Calculations on Cu₄Sn₃Bi (Pmm2, #25) with HSE06 hybrid DFT yield a formation energy of 0.02 eV per atom. Calculations on Al3InGa2Te6 (Cm) with GGA-PBEsol yield a formation energy of -0.26 eV per atom. Calculations on BaSrTiRuO₆ (F4̄3m, #216) with r2SCAN meta-GGA yield a formation energy of -2.74 eV per atom. With HSE06 hybrid DFT, we obtain for Ti₃WIr₂ (P4/mmm, #123) (remark: doubtful: it includes the strain energy of another functional's geometry) a formation energy of -0.73 eV per atom. With GGA-PBEsol, we obtain for Ca2Zn3Al (Cm) a formation energy of -0.29 eV per atom. Calculations on Mg2Co2Ge (P4/mbm) with SevenNet-0 (machine-learned potential) yield a formation energy of -0.13 eV per atom. With GGA-PBEsol, we obtain for Ti₂PtSiGe (Pmc2₁, #26) a formation energy of -0.85 eV per atom. With SevenNet-l3i5 (machine-learned potential), we obtain for Sc₂Zr₃Zn₂ (R3m, #160) a formation energy of -0.13 eV per atom. With PET-OMat-S (machine-learned potential), we obtain for Li₄Al₂Ga₂Te₅Se₃ (P1, #1) a formation energy of -0.80 eV per atom. With GGA-PBEsol, we obtain for Ti₂CO (I4₁/amd, #141) a formation energy of -1.87 eV per atom. Calculations on Ca₆La₃Al₂GaN₃ (C2/m, #12) with GGA-PBEsol yield a formation energy of -0.69 eV per atom. With PET-OMAD-S+D3(BJ) (machine-learned potential), we obtain for a free-standing 2D crystal of Ga₄TeS₃ (Cm, #8) (1-layer) a formation energy of -0.49 eV per atom. Calculations on Ag₅RhCo₆Al₄ (Fmm2, #42) with PET-OMat-S (machine-learned potential) yield a formation energy of -0.08 eV per atom. With SevenNet-l3i5+D3(BJ) (machine-learned potential), we obtain for a free-standing 2D crystal of In₃GaSe₃S (Pm, #6) (1-layer) a formation energy of -0.47 eV per atom. With GGA-PBEsol, we obtain for Co₆HfZrTiSi₆ (Fmm2, #42) a formation energy of -0.80 eV per atom. With GGA-PBEsol, we obtain for La₅GaSe₄ (I4/m, #87) a formation energy of -1.73 eV per atom.